| formula | symmetry | case | theory | remark | result |
|---|---|---|---|---|---|
| cubic Sr$_2$MgIrO$_6$ | Fm$\bar{3}$m | under biaxial strain of -3.6% in the (001) plane | GGA-PBEsol | not the ground state | density of states within about 0.2 eV of the Fermi energy 0.601 states/eV per atom; spin polarization P close to the Fermi level 1.31 %; largest on-site spin moment 0.508 Bohr magnetons |
| monoclinic ordered Ge$_{0.25}$Si$_{0.75}$C | Cm | - | GGA-PBEsol | - | density of states within about 0.2 eV of the Fermi energy 0.164 states/eV per atom |
| tetragonal LiMgSb | P4/nmm | - | GGA-PBEsol | - | density of states within about 0.2 eV of the Fermi energy 0.180 states/eV per atom; G$_{Hill}$ 26.47 GPa; E$_{VRH}$ 65.78 GPa; elastic tensor component C$_{11}$ 79.86 GPa; elastic tensor component C$_{12}$ 31.50 GPa; elastic tensor component C$_{13}$ 22.70 GPa |
| rhombohedral NiCu$_3$ | R$\bar{3}$m | under biaxial strain of +2% in the (0001) plane | LDA | - | density of states within about 0.2 eV of the Fermi energy 0.501 states/eV per atom; mean carrier speed at the Fermi energy 5.551 10⁵ m/s; energy relative to the unstrained structure 9.807 meV/atom; average in-plane stress (tensile positive) 7.203 GPa |